DFT results

At the WC level, K2AgAuH6 (I4/mmm) (remark: doubtful: the result may owe much to the strain of another method's geometry) shows a calculated band gap Eg of 1.8 eV.
At the optB88-vdW level, rhombohedral SnGe₂Pb₅ (R3m) shows a calculated band gap Eg of 0.0 eV.